Task: estimate the r²SCAN + spin-orbit coupling result for hole transport in triclinic Ca2TiSnSi2O10 [P-1, triclinic].
Answer: thermopower S with 1e+18 carriers/cm³ at 300 K 753 uV/K, thermopower S with 1e+19 carriers/cm³ at 300 K 554 uV/K, thermopower S with 1e+20 carriers/cm³ at 300 K 357 uV/K and thermopower S with 1e+21 carriers/cm³ at 300 K 163 uV/K